compound & space group & case & theory & result \\
\hline
GaAl5Sb6 & #8 & - & DFT-PBE & unit-cell edge length a 7.629 Å; lattice parameter b 13.21 Å; c lattice constant 7.629 Å; ρ 4.283 g/cm³; ⟨d_NN⟩ 2.696 Å; β angle of the conventional unit cell 109.5 ° \\
GeBiSb3Te7 & P3m1 & Si substituting for Sb (site 3 of 3), 1 in 9 & rev-vdW-DF2 & unit-cell edge length a 4.291 Å; c lattice constant 23.63 Å; mean dopant-site bond length (CN = 6) 2.970 Å; relative change in mean atomic volume -1.537 % \\